| formula | space group | functional | remark | result |
|---|---|---|---|---|
| K2PtCl3F | #38 | r²SCAN+rVV10 | - | nearest neighbours (Pt–F) 2.05 Å; nearest neighbours (Pt–Cl) 2.26 Å; nearest neighbours (K–F) 2.74 Å |
| RbNaAu2Se2 | #38 | HSE | - | theoretical least direct gap 2.84 eV; theoretical band gap with spin-orbit coupling 2.24 eV; theoretical least direct gap with spin-orbit coupling 2.73 eV |
| C4H9Br2NO2Pb2 | #2 | r²SCAN shifted to the HSE06 gap + spin-orbit coupling | - | refractive index at 589 nm (nearly perpendicular to the bc plane) 1.96; refractive index at 589 nm (at 16° from b) 2.03; refractive index at 589 nm (at 18° from c) 2.09 |
| Y2PdAu3Ga4 | #115 | r²SCAN | - | electrons per atom (filled shells, Ga 4s) 1.2; band centre from the Fermi level (filled shells, Ga 4s) -6.93 eV; electrons per atom (filled shells, Ga 4p) 2.4; band centre from the Fermi level (filled shells, Ga 4p) -3.35 eV |
| La6IrAu2 | #14 | r²SCAN | - | volume 33 Å³/atom |
| Cu4Au | #71 | r²SCAN | - | absorption of a small sphere in water (400 to 700 nm) 27 μm²/μm³; absorption of a small sphere in water (700 to 1350 nm) 1.8 μm²/μm³ |
| BiMnSe3 | #11 | r²SCAN+rVV10 | - | states at the Fermi level 0.34 per eV per atom |
| Sc4SbAs2Se | #10 | r²SCAN | - | mean Bader basin volume (Sc) 11.5 Å³; mean Bader basin volume (Sb) 35.6 Å³; mean Bader basin volume (As) 30.8 Å³; mean Bader basin volume (Se) 30.7 Å³ |
| RbLiOsO4 | #82 | r²SCAN | - | volume 19 Å³/atom |
| MnPd7Te2 | I4/mmm | r²SCAN | metallic, and in good metals electrons carry most of the heat | bulk over shear modulus 3.66; longitudinal sound speed 4.26 km/s; transverse sound speed 1.91 km/s; mean sound speed 2.15 km/s; Debye temperature 245 K; minimum lattice thermal conductivity 0.66 W/(m K) |
| Ca2PdAu3Ga4 | P-4m2 | r²SCAN | - | mean Bader charge (Ca) 1.46 e; mean Bader charge (Pd) -0.64 e; mean Bader charge (Au) -1.20 e; mean Bader charge (Ga) 0.33 e |
| double perovskite Sr2YRuO6 | - | r²SCAN shifted to the HSE06 gap | - | refractive index at 589 nm (at 12° from a) 2.32; refractive index at 589 nm (along b) 2.33; refractive index at 589 nm (at 23° from c) 2.37 |